DFT results

r2SCAN ΔSCF on r2SCAN+rVV10 geometries predicts that a C atom (bonded to 3 H and 2 Al) of intact adsorbed Al2Me6 on α-cristobalite SiO2(101) with 4.9 single silanols per nm² (coverage 0.61 per nm²) (remark: not checked against measurements; partly dissociated, with a bond stretched by over 18%) has a core-level C 1s binding-energy shift (relative to C bonded to 3 H and 2 Al in gaseous Al2Me6) of -0.80 eV, an initial-state part of the C 1s shift (relative to C bonded to 3 H and 2 Al in gaseous Al2Me6) of -0.20 eV and a final-state (screening) part of the C 1s shift (relative to C bonded to 3 H and 2 Al in gaseous Al2Me6) of -0.60 eV.